Simulation summary

* unsupported 6-cation-layer (100) slab cleaved from ferroelectric o-ZrO2 (Pca21), polarization along c, 1×2 supercell of 51 Å², unpassivated, 2 Sm on Zr sites plus 1 V_O, dopants in the central layers: r2SCAN on r2SCAN+rVV10 geometries (remark: not checked against measurements; the doped film is only metastable; includes a rearrangement of a face) energy of solution of Sm from cubic bixbyite Sm2O3, releasing monoclinic ZrO2 0.772 eV per Sm, absolute change on doping in the vacuum-level difference between the two faces 0.36 eV